MnCo2Pd [P4mm], (110) surface, 3.9 Å film; PET-OMat-S (machine-learned potential); E_surf: 1.92 J/m²
(110) ordered Mg₀.₇₅Zn₀.₂₅O surface [P4/mmm], thickness t = 4.3 Å; PET-OMAD-S+D3(BJ) (machine-learned potential); E_surf: 1.34 J/m²